Calculated properties

crystal & space group & theory & near-Fermi-level density of states (DOS, window half-width ≈ 0.4 eV) [states/eV per atom] \\
\hline
RuZrP & P31m, trigonal & SCAN & 0.477 \\